DFT results

compound	case	functional	remark	barrier for the reverse reaction [eV]
bare Si(001)-(2×1) surface with rebonded SB steps	reaction SiH2Cl2(g) → SiHCl2* + H* (dissociative adsorption) at two neighbouring rebonded atoms at a step's foot (bare Si and bare Si), surface supercell of 4.73 nm²	rev-vdW-DF2//r2SCAN+rVV10	r2SCAN+rVV10 missed its lab check on barriers; a structure isn't fully relaxed; its electronic state is in doubt; the steps were kept buckled, though a level form with spins is lower in some methods	1.88